Calculations on Hg3BeS4 in I-42m with r2SCAN yield a computed Kane energy at the minimum direct band gap of 4.77 eV.
With r2SCAN, we obtain for Si2BP in I-42d, no. 122 a computed Kane energy at the minimum direct band gap of 0.00 eV.